Computed values

formula & space group & case & functional & result \\
\hline
LaPd2SbAs & Cmcm & on the lattice of LaMn2SbAs & HISS & density of states within about 0.2 eV of the Fermi energy 0.465 states/eV per atom \\
La1 Ni1 Rh1 Y1 & Amm2, No. 38 & - & PBEsol & theoretical Eg 0.0 eV \\